r²SCAN run on gold (Au), (111)-oriented film, ~7 Å thick, outermost Au replaced by Cu finished: computed band gap = 0.00 eV
RPBE run on TiNbRu2 (110) (P4/mmm), t_film = 8.6 Å finished: computed band gap = 0.00 eV